First-principles data

compound, case, functional, remark, result
[CoCl5(OH)]³⁻(aq), "oct., spin mult. 1", B3LYP-D4/C-PCM with no outer waters, "a closed shell was kept, though an open one is lower", shortest bond length from Co to Cl 2.334 Å; longest bond length from Co to Cl 2.371 Å; bond length from Co to hydroxide 1.911 Å
[CoCl3(H2O)3] (solvent: water), "oct., spin mult. 1", B3LYP-D4/C-PCM with no outer waters, -, shortest bond length from Co to Cl 2.235 Å; longest bond length from Co to Cl 2.268 Å; shortest bond length from Co to water 1.942 Å; longest bond length from Co to water 1.997 Å